DFT results

PET-OMAD-S+D3(BJ) (machine-learned potential) run on tetragonal In5P2AsSb2 (I-4m2, no. 119) finished: K_0 = 56 GPa
HSE06 run on rhombohedral Tl2Pd3SeS (R3m, no. 160) finished: K_0 = 56 GPa
PET-OMAD-S (machine-learned potential) run on trigonal Cu2Pd3Mg (P-3m1, no. 164) finished: K_0 = 144 GPa
PET-OMat-S (machine-learned potential) run on rhombohedral Ag12Ni3CuNb8 (R-3m, no. 166) finished: K_0 = 122 GPa